DFT results

## reaction Ti(CH3CH(CH3)O)3(CH3C(CH3)O)* → Ti(CH3CH(CH3)O)3* + CH3C(CH3)O* on Al-terminated Al3Ti(110)
rev-vdW-DF2 results
remark: this method missed its lab check
forward activation barrier from the adsorbed reactant: 1.04 eV

## Sn on Ge's site in free-standing monolayer GeS (puckered)
rev-vdW-DF2 results
most stable charge state for EF at midgap: 0.00 e

## disilicon dinitride oxide (Cmc21), vacancy–vacancy complex (Va_{O}–Va_{O}), in its lowest form at each charge
HSE06 hybrid DFT results
remark: not checked against measurements
hydrostatic strain-induced shift in formation energy for charge state q = 0 at ΔV/V = -1.5%: -238 meV
hydrostatic strain-induced shift in formation energy for charge state q = 0 at ΔV/V = +1.5%: 242 meV
strain-induced shift in formation energy under -2% in-plane biaxial strain on (001), charge state q = 0: -884 meV
strain-induced shift in formation energy under +2% in-plane biaxial strain on (001), charge state q = 0: 826 meV
ΔEf (q = 0) at -1% strain under uniaxial stress along [100]: -333 meV
ΔEf (q = 0) at +1% strain under uniaxial stress along [100]: 312 meV

## calcium difluoride (Fm-3m), Ca-site Cu
r2SCAN meta-GGA results
remark: this charge state isn't settled
nearest-neighbor Cu-F distance (charge state 0): 2.00 angstrom
magnitude of the Cu displacement from its lattice site for defect charge 0: 0.02 angstrom
nearest-neighbor Cu-F distance (charge state -3): 2.63 angstrom
magnitude of the Cu displacement from its lattice site for defect charge -3: 1.17 angstrom